Relaxed structures from a DFT study of interstitial O at the B core of the 30° Shockley partial in BAs (F-43m)

They can include metastable forms and reference structures, such as a clean host or a free molecule. Learned potentials proposed many of the starting structures, and made any amorphous part.

The defect in the perfect supercell (As288B288O), relaxed in r2SCAN:
577
Lattice="17.5808 -16.5754 0 17.5808 16.5754 0 0 0 13.5337" pbc="T T T"
As 17.58 -14.504 0.001
B 19.534 -13.813 0.001
As 19.534 -11.741 0
B 15.625 -11.053 -0.001
B 21.488 -11.05 0
As 21.488 -8.979 0
B 23.442 -8.289 0.001
As 23.444 -6.218 -0.001
B 7.815 -5.523 -0.001
B 25.399 -5.532 0.007
As 7.815 -3.452 0
B 3.912 -2.76 0.003
B 9.768 -2.762 0
As 3.908 -0.689 0.002
As 9.767 -0.691 0
As 33.21 -0.694 0.006
B 0.001 0.001 0.003
B 5.861 0.001 0.001
B 11.72 -0.001 0
B 29.301 -0.016 -0.001
As 5.86 2.072 0.001
As 11.72 2.071 0.001
B 7.814 2.762 0.001
B 13.674 2.759 0.001
As 7.814 4.834 0.002
As 13.676 4.83 0.005
B 9.768 5.522 0.003
B 15.629 5.521 0.004
As 9.769 7.594 0.006
As 15.632 7.591 0.01
As 21.489 7.599 -0.001
B 11.734 8.254 0.026
B 17.585 8.286 0.006
As 17.588 10.357 0.011
As 23.443 10.363 0
B 13.706 11.031 0.036
B 19.54 11.051 0.006
As 19.542 13.123 0.008
B 15.691 13.811 0.046
As 31.356 -3.471 0.091
As 11.752 10.313 0.057
B 27.393 -2.816 0.174
B 16.603 -13.815 1.692
As 16.603 -11.742 1.691
As 22.465 -11.741 1.692
B 12.696 -11.053 1.688
B 18.557 -11.051 1.691
As 12.697 -8.98 1.689
As 18.558 -8.979 1.69
As 24.419 -8.98 1.694
B 8.79 -8.286 1.688
B 14.65 -8.289 1.69
B 20.511 -8.288 1.691
As 8.791 -6.214 1.69
As 14.651 -6.217 1.69
As 20.512 -6.216 1.689
As 26.376 -6.222 1.702
B 10.745 -5.525 1.69
B 16.604 -5.526 1.689
B 22.466 -5.526 1.689
B 28.336 -5.544 1.737
As 4.887 -3.45 1.695
As 10.744 -3.453 1.691
As 16.603 -3.455 1.688
As 22.469 -3.454 1.683
B 6.84 -2.761 1.693
B 12.697 -2.763 1.69
B 18.556 -2.764 1.685
B 24.427 -2.766 1.678
B 30.306 -2.77 1.744
As 0.98 -0.69 1.697
As 6.838 -0.689 1.693
As 12.696 -0.692 1.691
As 18.556 -0.692 1.685
As 24.421 -0.693 1.672
As 30.282 -0.697 1.698
B 2.932 0.002 1.695
B 8.791 0 1.692
B 14.649 -0.002 1.689
B 20.509 0 1.681
B 26.378 -0.013 1.657
B 32.235 -0.004 1.698
As 2.931 2.073 1.693
As 8.79 2.071 1.693
As 14.65 2.069 1.692
As 20.509 2.072 1.684
As 26.372 2.066 1.672
As 32.231 2.069 1.691
B 4.884 2.763 1.693
B 10.744 2.76 1.694
B 16.603 2.76 1.69
B 22.462 2.764 1.679
B 28.324 2.758 1.682
As 10.745 4.831 1.696
As 16.605 4.831 1.694
As 22.463 4.836 1.685
As 28.324 4.832 1.685
B 6.838 5.524 1.694
B 12.702 5.512 1.702
B 18.558 5.525 1.691
B 24.416 5.53 1.682
As 12.708 7.578 1.714
As 18.56 7.596 1.696
As 24.417 7.601 1.687
B 8.794 8.283 1.699
B 14.661 8.274 1.709
B 20.512 8.29 1.692
As 14.671 10.343 1.722
As 20.515 10.361 1.696
B 16.621 11.045 1.71
B 22.467 11.055 1.692
As 16.643 13.119 1.726
B 18.583 13.813 1.711
As 28.349 -3.471 1.825
As 17.581 -14.504 3.385
B 19.534 -13.813 3.385
As 13.673 -11.742 3.381
As 19.534 -11.741 3.384
B 15.627 -11.051 3.382
B 21.488 -11.05 3.384
As 9.767 -8.977 3.379
As 15.627 -8.979 3.382
As 21.488 -8.979 3.383
B 11.72 -8.288 3.38
B 17.58 -8.289 3.382
B 23.442 -8.288 3.384
As 11.721 -6.216 3.381
As 17.58 -6.217 3.381
As 23.441 -6.216 3.383
B 7.815 -5.522 3.382
B 13.674 -5.526 3.381
B 19.533 -5.526 3.379
B 25.395 -5.526 3.388
As 7.816 -3.451 3.384
As 13.672 -3.454 3.381
As 19.532 -3.454 3.375
As 25.394 -3.453 3.383
As 31.276 -3.458 3.425
B 3.917 -2.761 3.391
B 9.768 -2.762 3.383
B 15.624 -2.764 3.379
B 21.485 -2.762 3.371
B 27.348 -2.76 3.444
As 3.909 -0.689 3.387
As 9.767 -0.691 3.384
As 15.625 -0.692 3.38
As 21.485 -0.69 3.37
As 27.346 -0.688 3.367
As 33.213 -0.692 3.392
B 0.003 0 3.389
B 5.862 0.001 3.385
B 11.72 -0.001 3.383
B 17.577 -0.001 3.376
B 23.438 0.001 3.363
B 29.302 -0.002 3.382
As 5.861 2.072 3.385
As 11.721 2.07 3.385
As 17.579 2.071 3.38
As 23.438 2.074 3.369
As 29.3 2.071 3.378
B 7.814 2.762 3.385
B 13.675 2.756 3.386
B 19.531 2.764 3.375
B 25.392 2.766 3.361
B 31.254 2.761 3.382
As 7.814 4.833 3.386
As 13.678 4.825 3.392
As 19.533 4.835 3.38
As 25.392 4.84 3.37
B 9.768 5.521 3.388
B 15.631 5.518 3.39
B 21.485 5.529 3.376
B 27.347 5.527 3.375
As 9.77 7.592 3.391
As 15.635 7.588 3.397
As 21.488 7.6 3.381
B 11.727 8.274 3.402
B 17.587 8.284 3.392
B 23.44 8.296 3.377
As 11.732 10.342 3.417
As 17.592 10.355 3.398
As 23.442 10.365 3.382
B 13.684 11.043 3.407
B 19.543 11.05 3.392
As 19.55 13.122 3.398
B 15.646 13.811 3.407
B 26.362 0.014 5.042
B 16.603 -13.814 5.076
As 16.603 -11.742 5.074
As 22.464 -11.741 5.076
B 18.557 -11.051 5.075
B 12.696 -11.049 5.072
As 12.697 -8.978 5.072
As 18.557 -8.979 5.074
As 24.418 -8.979 5.077
B 8.79 -8.283 5.07
B 14.65 -8.288 5.073
B 20.51 -8.288 5.074
As 8.792 -6.213 5.073
As 14.65 -6.217 5.073
As 20.509 -6.216 5.072
As 26.372 -6.216 5.08
B 10.745 -5.524 5.074
B 16.603 -5.526 5.072
B 22.461 -5.524 5.071
B 28.325 -5.525 5.096
As 4.89 -3.451 5.081
As 10.745 -3.453 5.075
As 16.599 -3.454 5.069
As 22.454 -3.451 5.065
As 28.323 -3.449 5.1
B 6.841 -2.761 5.078
B 12.698 -2.763 5.074
B 18.549 -2.763 5.065
B 24.406 -2.759 5.06
B 30.281 -2.762 5.104
As 0.979 -0.691 5.081
As 6.838 -0.69 5.077
As 12.697 -0.692 5.075
As 18.551 -0.691 5.066
As 24.409 -0.684 5.055
As 30.277 -0.69 5.078
B 2.932 0.001 5.079
B 8.791 0 5.076
B 14.65 -0.003 5.074
B 20.501 0.003 5.059
B 32.232 -0.001 5.08
As 2.93 2.072 5.077
As 8.791 2.071 5.077
As 14.651 2.068 5.077
As 20.505 2.075 5.064
As 26.363 2.087 5.054
As 32.23 2.071 5.075
B 4.884 2.763 5.077
B 10.744 2.76 5.077
B 16.604 2.759 5.074
B 22.456 2.771 5.058
B 28.321 2.767 5.065
As 10.745 4.831 5.08
As 16.607 4.83 5.079
As 22.461 4.842 5.064
As 28.323 4.838 5.068
B 6.837 5.525 5.077
B 12.7 5.518 5.083
B 18.559 5.524 5.075
B 24.41 5.544 5.055
As 12.703 7.587 5.09
As 18.562 7.595 5.081
As 24.415 7.609 5.065
B 8.791 8.287 5.08
B 14.656 8.282 5.088
B 20.514 8.289 5.077
As 14.658 10.354 5.096
As 20.516 10.36 5.081
B 16.611 11.048 5.089
B 22.468 11.053 5.077
As 16.615 13.12 5.096
B 18.567 13.813 5.087
As 25.38 -3.447 6.749
B 21.462 -2.759 6.746
B 27.333 -2.749 6.746
As 21.47 -0.685 6.747
As 27.331 -0.667 6.729
B 23.416 0.015 6.736
As 23.429 2.088 6.746
B 25.371 2.814 6.724
As 25.382 4.867 6.742
As 17.58 -14.504 6.768
B 19.533 -13.813 6.768
As 13.673 -11.74 6.764
As 19.533 -11.741 6.767
B 15.626 -11.051 6.766
B 21.487 -11.05 6.767
As 9.767 -8.972 6.762
As 15.627 -8.979 6.765
As 21.487 -8.978 6.766
B 11.721 -8.285 6.764
B 17.58 -8.289 6.765
B 23.44 -8.287 6.767
As 11.722 -6.214 6.765
As 17.579 -6.217 6.764
As 23.438 -6.214 6.764
B 7.816 -5.523 6.767
B 13.675 -5.525 6.765
B 19.531 -5.525 6.762
B 25.39 -5.521 6.765
As 7.817 -3.452 6.768
As 13.674 -3.454 6.765
As 19.519 -3.453 6.755
As 31.258 -3.454 6.797
B 3.911 -2.761 6.772
B 9.769 -2.762 6.767
B 15.627 -2.764 6.764
As 3.908 -0.69 6.771
As 9.768 -0.691 6.768
As 15.626 -0.693 6.765
As 33.207 -0.692 6.773
B -0.001 -0.001 6.772
B 5.861 0.001 6.769
B 11.721 -0.001 6.767
B 17.579 -0.001 6.762
B 29.293 0.005 6.759
As 5.86 2.072 6.768
As 11.721 2.07 6.769
As 17.58 2.07 6.765
As 29.296 2.077 6.759
B 7.814 2.762 6.768
B 13.675 2.759 6.769
B 19.532 2.763 6.761
B 31.252 2.763 6.765
As 7.814 4.834 6.769
As 13.677 4.829 6.773
As 19.535 4.834 6.765
B 9.768 5.524 6.77
B 15.63 5.521 6.771
B 21.487 5.528 6.761
B 27.345 5.534 6.757
As 9.768 7.595 6.772
As 15.632 7.592 6.777
As 21.489 7.599 6.766
B 11.723 8.284 6.777
B 17.584 8.285 6.773
B 23.442 8.292 6.763
As 11.722 10.356 6.785
As 17.586 10.357 6.778
As 23.444 10.363 6.768
B 13.676 11.048 6.785
B 19.539 11.05 6.774
As 19.54 13.122 6.777
B 15.631 13.811 6.783
B 26.303 0.122 8.341
As 22.432 -3.445 8.43
As 28.305 -3.44 8.412
B 24.362 -2.748 8.409
As 24.388 -0.666 8.417
B 20.505 0.002 8.448
As 26.338 2.149 8.4
B 22.459 2.769 8.447
B 28.316 2.775 8.445
B 24.414 5.535 8.449
B 16.601 -13.815 8.459
As 16.602 -11.742 8.458
As 22.464 -11.741 8.459
B 18.556 -11.051 8.458
B 12.697 -11.047 8.455
As 12.698 -8.976 8.456
As 18.556 -8.979 8.457
As 24.417 -8.978 8.459
B 8.791 -8.285 8.456
B 14.651 -8.287 8.457
B 20.509 -8.288 8.457
As 8.792 -6.214 8.458
As 14.651 -6.216 8.457
As 20.509 -6.216 8.455
As 26.368 -6.214 8.457
B 10.745 -5.524 8.458
B 16.604 -5.526 8.457
B 22.46 -5.52 8.453
B 28.317 -5.516 8.467
As 4.887 -3.452 8.462
As 10.745 -3.453 8.459
As 16.603 -3.454 8.457
B 6.84 -2.761 8.46
B 12.698 -2.763 8.458
B 18.555 -2.763 8.454
B 30.263 -2.761 8.482
As 0.975 -0.691 8.464
As 6.838 -0.69 8.46
As 12.697 -0.692 8.459
As 18.554 -0.691 8.453
As 30.267 -0.69 8.455
B 2.929 0 8.462
B 8.791 0 8.46
B 14.651 -0.002 8.458
B 32.224 -0.003 8.461
As 2.929 2.072 8.46
As 8.791 2.072 8.46
As 14.651 2.069 8.46
As 20.508 2.074 8.451
As 32.228 2.07 8.458
B 4.883 2.763 8.46
B 10.744 2.761 8.46
B 16.604 2.76 8.458
As 10.745 4.833 8.462
As 16.606 4.832 8.461
As 22.462 4.84 8.452
As 28.324 4.843 8.451
B 6.837 5.525 8.46
B 12.699 5.521 8.464
B 18.559 5.524 8.459
As 12.7 7.593 8.467
As 18.56 7.596 8.463
As 24.417 7.604 8.456
B 8.79 8.289 8.46
B 14.654 8.283 8.468
B 20.513 8.289 8.46
As 14.655 10.354 8.473
As 20.515 10.36 8.463
B 16.608 11.048 8.47
B 22.467 11.053 8.46
As 16.606 13.12 8.474
B 18.56 13.812 8.468
B 27.198 -2.584 9.918
As 27.253 -0.532 9.98
As 13.672 -11.742 10.148
B 15.626 -11.052 10.149
As 9.767 -8.976 10.147
As 15.627 -8.979 10.149
As 21.486 -8.979 10.149
B 11.721 -8.287 10.148
B 17.58 -8.289 10.149
B 23.439 -8.287 10.149
As 11.721 -6.216 10.149
As 17.581 -6.217 10.149
As 23.441 -6.215 10.147
B 13.675 -5.526 10.149
B 19.535 -5.525 10.148
B 25.392 -5.514 10.139
As 13.674 -3.454 10.149
As 19.534 -3.453 10.147
As 25.328 -3.439 10.077
B 15.627 -2.764 10.149
B 21.488 -2.76 10.143
As 15.627 -0.692 10.149
As 21.483 -0.688 10.139
B 17.579 -0.001 10.147
B 23.434 0.006 10.13
B 29.263 -0.004 10.122
As 17.581 2.07 10.149
As 23.437 2.078 10.137
As 29.296 2.071 10.142
B 19.533 2.763 10.146
B 25.387 2.776 10.133
B 31.25 2.761 10.147
As 19.535 4.834 10.149
As 25.39 4.844 10.143
B 21.487 5.527 10.146
B 27.347 5.528 10.145
B 23.441 8.292 10.149
As 17.577 -14.506 10.152
B 19.532 -13.814 10.151
As 19.532 -11.742 10.15
B 21.486 -11.051 10.15
B 7.815 -5.523 10.15
As 7.816 -3.452 10.151
As 31.251 -3.468 10.183
B 3.911 -2.761 10.154
B 9.769 -2.762 10.15
As 3.908 -0.69 10.153
As 9.768 -0.691 10.151
As 33.2 -0.696 10.155
B 5.861 0.001 10.152
B 11.721 -0.001 10.15
As 5.86 2.072 10.151
As 11.721 2.071 10.152
B 7.814 2.763 10.151
B 13.675 2.76 10.152
As 7.814 4.835 10.151
As 13.676 4.831 10.154
B 9.768 5.525 10.153
B 15.629 5.522 10.154
As 9.768 7.598 10.153
As 15.631 7.593 10.158
As 21.489 7.599 10.15
B 11.722 8.286 10.158
B 17.584 8.286 10.156
As 11.727 10.359 10.159
As 17.586 10.358 10.159
As 23.443 10.362 10.151
B 13.681 11.041 10.167
B 19.538 11.051 10.156
As 19.54 13.122 10.157
B 15.625 13.808 10.166
B 17.576 16.572 10.155
O 27.82 -2.551 11.145
B 16.598 -13.819 11.842
As 16.601 -11.745 11.841
As 22.464 -11.741 11.842
B 12.696 -11.052 11.839
B 18.555 -11.053 11.842
As 12.697 -8.98 11.84
As 18.557 -8.98 11.841
As 24.418 -8.978 11.842
B 8.791 -8.286 11.839
B 14.65 -8.289 11.841
B 20.511 -8.288 11.841
As 8.792 -6.214 11.841
As 14.651 -6.217 11.841
As 20.513 -6.215 11.84
As 26.368 -6.211 11.845
B 10.745 -5.525 11.841
B 16.604 -5.526 11.84
B 22.468 -5.524 11.84
As 4.887 -3.451 11.845
As 10.745 -3.453 11.842
As 16.604 -3.455 11.84
As 22.475 -3.452 11.838
B 6.839 -2.761 11.843
B 12.697 -2.763 11.841
B 18.557 -2.763 11.838
B 24.437 -2.76 11.822
As 0.977 -0.691 11.846
As 6.838 -0.69 11.843
As 12.697 -0.692 11.842
As 18.557 -0.691 11.837
As 24.418 -0.689 11.819
As 30.247 -0.728 11.842
B 2.93 0.001 11.844
B 8.791 0 11.842
B 14.65 -0.002 11.841
B 20.509 0 11.833
B 26.366 -0.003 11.789
B 32.209 -0.017 11.842
As 2.929 2.072 11.843
As 8.79 2.072 11.843
As 14.651 2.069 11.842
As 20.51 2.072 11.836
As 26.367 2.072 11.829
As 32.222 2.061 11.841
B 4.883 2.763 11.843
B 10.744 2.762 11.843
B 16.604 2.761 11.841
B 22.463 2.765 11.832
B 28.321 2.759 11.835
As 10.745 4.833 11.845
As 16.605 4.832 11.844
As 22.464 4.837 11.837
As 28.323 4.832 11.837
B 6.838 5.525 11.843
B 12.699 5.521 11.847
B 18.558 5.524 11.842
B 24.416 5.531 11.836
As 18.56 7.596 11.846
As 24.417 7.601 11.84
B 8.791 8.29 11.843
B 20.513 8.289 11.843
As 20.514 10.361 11.846
B 22.467 11.053 11.843
B 18.565 13.812 11.849
B 28.347 -5.604 11.883
As 12.702 7.592 11.851
B 14.656 8.282 11.853
As 14.66 10.352 11.859
B 16.612 11.048 11.854
As 16.615 13.12 11.858
B 30.4 -2.812 11.958
As 28.561 -3.63 12.255
As 13.672 -11.746 13.531
As 9.767 -8.978 13.53
As 15.627 -8.981 13.532
B 11.72 -8.288 13.531
B 17.58 -8.289 13.532
As 11.721 -6.216 13.532
As 17.581 -6.217 13.531
B 13.674 -5.526 13.532
B 19.535 -5.526 13.531
As 13.674 -3.454 13.532
As 19.536 -3.454 13.528
As 25.424 -3.467 13.53
B 15.627 -2.764 13.531
B 21.49 -2.763 13.525
As 15.627 -0.692 13.531
As 21.488 -0.691 13.523
As 27.362 -0.729 13.501
B 17.579 -0.001 13.529
B 23.443 -0.002 13.515
As 17.58 2.07 13.531
As 23.44 2.072 13.522
As 29.299 2.061 13.527
B 19.533 2.763 13.528
B 25.393 2.765 13.519
B 31.251 2.756 13.532
As 19.534 4.834 13.532
As 25.393 4.837 13.525
B 21.487 5.527 13.529
B 27.347 5.525 13.528
B 23.441 8.292 13.531
